rock-salt TaC in Fm-3m | GGA-PBEsol | Allen–Dynes log-average phonon frequency (SOC included) 22.6 meV | London penetration depth λ_L in the clean limit, including SOC 32 nm | intrinsic coherence length ξ_0 (SOC included) 91 nm | Fermi-surface variation of the superconducting energy gap Δ, spin-orbit interaction included 25 % | λ⟨ω²⟩ with SOC 1196 meV²